Calculated properties

Formula  System  Theory  Remark  Result
O2 adsorbed on bare Ni(100)  coverage 1.04 per nm², intact  rev-vdW-DF2  at best metastable, as a reacted form is lower in r2SCAN+rVV10  shortest O(adsorbate)-Ni(surface) bond length 2.05 Å
EtOH/NiO(100), clean  intact molecule, surface coverage 0.73 nm^-2  r2SCAN+rVV10  no Hubbard U  shortest O(adsorbate)-Ni(surface) bond length 2.10 Å; shortest H-bond length, O-H···O, measured from the adsorbate's H to the acceptor O 2.03 Å; maximum adsorption-induced C–O bond length change 0.017 Å; maximum adsorption-induced O–H bond length change 0.015 Å